Computed values

Tl3Sm3NpS8 (R-3m) | r2SCAN+rVV10 | shortest Np–S bond length: 2.71 Å | shortest Sm–S bond length: 2.79 Å | shortest Tl–S bond length: 3.22 Å
C2H6N4O4PRb (Fdd2) | r2SCAN+rVV10 | modulus of rigidity (G): 15.0 GPa | Young modulus: 38.7 GPa | transverse contraction ratio: 0.29 | ρ: 2.41 g/cm^3 | B: 30.2 GPa | universal anisotropy index A^U: 0.71
Ca3CoN3 (Cmcm) | DFT-r2SCAN | volume: 15.0 A^3/atom
Cu2AgZn2Ga2 (C2/m) | DFT-r2SCAN | 3d orbital population per Cu atom (occupied states): 9.8 | centroid of the occupied Cu 3d PDOS (E_F = 0): -3.58 eV | 4d orbital population per Ag atom (occupied states): 9.7 | centroid of the occupied Ag 4d PDOS (E_F = 0): -5.71 eV | 3d orbital population per Zn atom (occupied states): 10 | centroid of the occupied Zn 3d PDOS (E_F = 0): -7.99 eV
Y6Si2PSe3 (C2/m) | DFT-r2SCAN | ω_p: 3.13 eV | r.m.s. Fermi speed: 7.08 ×10⁵ m/s | λ × ρ_0: 36.6 ×10⁻¹⁶ Ω m² | ω_p,min: 2.66 eV | ħω_p (max): 3.46 eV | product of resistivity and electron mean free path along the most favourable axis: 31.0 ×10⁻¹⁶ Ω m²
CaLa5Au6 (Immm) | DFT-r2SCAN | ε_2 at 0.5 eV excluding the intraband (Drude) term: 62 | ε_2 at 0.75 eV excluding the intraband (Drude) term: 36 | ε_2 at 1 eV excluding the intraband (Drude) term: 25 | ε_2 at 1.25 eV excluding the intraband (Drude) term: 16 | ε_2 at 1.5 eV excluding the intraband (Drude) term: 13 | ε_2 at 2 eV excluding the intraband (Drude) term: 15
K2NaPuF8 (I4/mmm) | DFT-HSE06 | calculated smallest direct band-gap energy E_g,dir: 3.70 eV
CaScAg6 (C2/m) | DFT-r2SCAN | calcium 3d density of states at the Fermi energy per eV per calcium atom: 0.50 | scandium 3d density of states at the Fermi energy per eV per scandium atom: 1.09 | silver 4d density of states at the Fermi energy per eV per silver atom: 0.038
Ga4Al5 (Cmmm) | DFT-r2SCAN | C_abs/V of a small sphere in water (400–700 nm): 3.1 μm²/μm³ | C_abs/V of a small sphere in water (700–1350 nm): 1.0 μm²/μm³
NbPd2Cu (I4/mmm) | DFT-r2SCAN | CIELAB lightness: 79 | a*: 0.00 | color parameter b*: 1 | CIELAB chroma C*: 1
Rh2IrGe4 (C2/m) | DFT-r2SCAN | average interband ε₂ between 800 and 2500 nm: 13
NbCuZnIn (Pmmm) | DFT-r2SCAN | resistivity × MFP, worst axis: 18.4 ×10⁻¹⁶ Ω m²